DFT results

Crystal; Case; Theory; Remark; Interatomic distance between bonded Al and O atoms [angstrom]; Interatomic distance between bonded Al and C atoms [angstrom]; Shortest Al–O bond length to the surface [angstrom]; Longest adsorbate–surface Al–O bond [angstrom]; Height h above the top non-H atom of the adsorbate-free slab [angstrom]
amorphous InGaZnO4 with 6.9 OH per nm²; "Al atom (in C2H6AlO; bonded to O and C, and to 2 O of the surface) of the adsorbed product of the step O-AlEt2* + H2O → O-AlEt(OH)* + C2H6 (earlier: AlEt3 monomer binds at O-H and loses Et as C2H6), coverage 0.86 per nm²"; r2SCAN+rVV10; "one small patch, and a learned potential made the glass; the surface is metastable, as it has a lower form; the product may have lower forms"; 1.74; 1.96; 1.81; 1.83; 0.3